First-principles data

* Zr4N (Cmce), (110) surface, 8.4 Å film: r²SCAN+rVV10 DOS within ~0.2 eV of E_F 1.034 states/eV per atom